Simulation summary

compound	space group	case	functional	remark	Fermi contact term for ⁶⁹Ga [MHz]	axial hyperfine coupling constant b of ⁶⁹Ga (with A∥ = a + 2b) [MHz]
beta-Ga2O3	C2/m	Mg on Ga's site next to N on O's site, charge +3, spin 1/2, on the O site with 3 Ga at a mean 1.91 Å and the Ga site with 6 O at a mean 2.00 Å, about C1 symmetry, nucleus: Ga with 6 O at 1.89 to 2.25 Å, 3.01 Å from the atom with the most spin	PBEsol on HSE06 geometries	the isotropic part lacks core polarization	12.4	1.10
wurtzite GaN	P63mc	Cd on Ga's site next to interstitial F, charge -1, spin 1/2, about C1 symmetry, nucleus: Ga with 4 N at 1.93 to 1.95 Å, 4.54 Å from the atom with the most spin	DD-PBE0 on HSE06 geometries	the isotropic part lacks core polarization	11.4	4.70